r2SCAN+rVV10 run on CaMgSi2O6 in the amorphous state, reaction Ca-O + HF → Ca-F + H-O of one molecule with one Ca-O bond, at one 2.36 Å bond picked as typical, with the attacked Ca bonded to 6 O, and the leaving O to 1 Si, 1 Mg and 1 Ca at angles of 104° and 129° to the bond, with the molecule beside it, before it reacts (remark: a learned potential made the glass; other bonds change too) finished: Bader charge of the attacked Ca = 1.66 e, Bader charge of the leaving O = -1.61 e, Bader charge of the molecule's F = -0.82 e, Bader charge of the transferred H = 0.71 e